{"compound": "monoclinic Fe2AsTe3", "space_group": "#6", "method": "DFT-r2SCAN", "log moment slope with log volume": 4.87, "hydrostatic bulk modulus [GPa]": 80.7}